r2SCAN+U gives Mn2FeTi3(PO4)6 (R3) a total magnetic moment per atom of 0.39 μ_B/atom.

DFT (r2SCAN) gives Cr2GaN (P63/mmc) a total magnetic moment per atom of 0.00 μ_B/atom.

DFT (r2SCAN) predicts that TlFeO3 (Pnma) has a mean atomic spin moment of iron including its induced spin density of 4.74 μB.

DFT (r2SCAN) gives TmRuGe (Pnma) a worst-axis resistivity scaling figure of merit ρ_0 × λ of 27.8 ×10⁻¹⁶ Ω m².

DFT (r2SCAN) predicts that ScAg3Zn2 (P63/mmc) has a spectral position of the reflectivity minimum of 440 nm and a reflectivity at the bottom of the spectral dip of 45 %.

r2SCAN+rVV10 predicts that FeMo2O8(O2) (P-1) has an elastic constant C44 of 33.2 GPa, an elastic constant C55 of 23.9 GPa, an elastic constant C66 of 11.3 GPa, an elastic constant C14 of 0.1 GPa, an elastic constant C15 of 0.5 GPa and an elastic constant C16 of 4.8 GPa.

r2SCAN+U+rVV10 gives Be2MnBr6 (Ibam) a separation of the two highest valence bands in the VBM spin channel of 0.00 eV.

DFT (r2SCAN) predicts that CuGa2Se4 (P-42m) has a hyperbolic bandwidth of 0.42 eV and a mean imaginary part of the interband dielectric function from 800 to 2500 nm of 2.9.